monoclinic V5Pd7 [C2/m, #12]
functional: LDA
electronic DOS in a window of about ±0.4 eV centered on the Fermi energy: 1.017 states/eV per atom

SrMg2In9 [P4/mmm], neutral In-on-Mg antisite, 24-atom cell
functional: PBEsol
electronic DOS in a window of about ±0.4 eV centered on the Fermi energy: 0.443 states/eV per atom

cubic SrYPb6 [Fm-3m, #225]
functional: OFR2
electronic DOS in a window of about ±0.4 eV centered on the Fermi energy: 0.492 states/eV per atom

YNi2Zn3 [P6/mmm], neutral Zn-on-Y antisite, 36-atom cell
functional: PBEsol
electronic DOS in a window of about ±0.4 eV centered on the Fermi energy: 0.608 states/eV per atom

orthorhombic ZrNbMo [Imma, #74], neutral Nb antisite on the Zr site, 36-site supercell
functional: r2SCAN
electronic DOS in a window of about ±0.4 eV centered on the Fermi energy: 0.996 states/eV per atom

hexagonal Sc10Ga3Sb3 [P-62m, #189]
functional: HISS
electronic DOS in a window of about ±0.4 eV centered on the Fermi energy: 0.452 states/eV per atom

orthorhombic CaIrO3 [Cmcm, #63], Sb-for-Ir substitution, 1 in every 6 substituted
functional: PBEsol
electronic DOS in a window of about ±0.4 eV centered on the Fermi energy: 0.429 states/eV per atom

orthorhombic Ag2Cu3Al8 [Cmmm, #65], Pt-for-Ag substitution, 1 in every 4 substituted
functional: SCAN+rVV10
electronic DOS in a window of about ±0.4 eV centered on the Fermi energy: 0.252 states/eV per atom

rhombohedral MoB2
functional: SOGGA11
electronic DOS in a window of about ±0.4 eV centered on the Fermi energy: 0.294 states/eV per atom

monoclinic Y6Ge3Se2Te [C2/m, #12], neutral vacant Y site (next to 3 Ge, 2 Se and 1 Te), 36-site supercell
functional: HSE06
electronic DOS in a window of about ±0.4 eV centered on the Fermi energy: 0.231 states/eV per atom

Sc2RuZn4 [P4/nmm], Cu substituting for Zn, 1 in 16
functional: r2SCAN+rVV10
electronic DOS in a window of about ±0.4 eV centered on the Fermi energy: 0.367 states/eV per atom

hexagonal TiCuAl [P-6m2, #187]
functional: LDA
electronic DOS in a window of about ±0.4 eV centered on the Fermi energy: 0.785 states/eV per atom

monoclinic Cu2SnTe3 [Cm, #8], Au-for-Cu substitution, 1 in every 10 substituted
functional: r2SCAN
electronic DOS in a window of about ±0.4 eV centered on the Fermi energy: 0.176 states/eV per atom

tetragonal MgScIr4Ga2 [P4/mmm, #123], neutral Ga antisite on the Mg site, 32-site supercell
functional: MS1
electronic DOS in a window of about ±0.4 eV centered on the Fermi energy: 0.162 states/eV per atom

rhombohedral Mg4Pd3 [R-3, #148], neutral interstitial H, 28-site supercell
functional: r2SCAN
electronic DOS in a window of about ±0.4 eV centered on the Fermi energy: 0.343 states/eV per atom

Pd2InO4 [I41/a], neutral Pd vacancy, 28-atom cell
functional: HSE06
electronic DOS in a window of about ±0.4 eV centered on the Fermi energy: 0.307 states/eV per atom

trigonal Hf2Ti3N4 [P-3m1, #164], P-for-N substitution (site 2 of 2), 1 in every 16 substituted
functional: r2SCAN+D3(BJ)
electronic DOS in a window of about ±0.4 eV centered on the Fermi energy: 0.412 states/eV per atom

Hf2AgZn2 [P4/mbm], neutral Hf vacancy, 30-atom cell
functional: HSE06
electronic DOS in a window of about ±0.4 eV centered on the Fermi energy: 0.522 states/eV per atom

monoclinic ordered Sn0.25Ge0.3125Si0.4375 [Cm, #8], Pb-for-Si substitution (site 1 of 7), 1 in every 14 substituted
functional: r2SCAN
electronic DOS in a window of about ±0.4 eV centered on the Fermi energy: 0.068 states/eV per atom

tetragonal MgSc2Ru4Al [P4/mmm, #123], neutral vacant Al site, 32-site supercell
functional: HSE12s
electronic DOS in a window of about ±0.4 eV centered on the Fermi energy: 0.412 states/eV per atom

monoclinic Co2NiPt3Si6 [Pm, #6]
functional: BEEF-vdW
electronic DOS in a window of about ±0.4 eV centered on the Fermi energy: 0.292 states/eV per atom
enthalpy of mixing ΔH_mix from the P21/m end members CoNi2Si3 and CoPt2Si3: 10.65 meV atom⁻¹

orthorhombic Nb6WIr [Amm2, #38], Sn-for-Nb substitution (site 2 of 4), dopant: Sn, 16.7%
functional: HISS
electronic DOS in a window of about ±0.4 eV centered on the Fermi energy: 0.487 states/eV per atom

orthorhombic Ti4MoSi3 [Cmmm, #65], neutral interstitial O, 32-site supercell
functional: r2SCAN
electronic DOS in a window of about ±0.4 eV centered on the Fermi energy: 0.709 states/eV per atom

tetragonal La3CoBi [I4/mcm, #140], Sn-for-Bi substitution, 1 in every 6 substituted
functional: TM
electronic DOS in a window of about ±0.4 eV centered on the Fermi energy: 0.695 states/eV per atom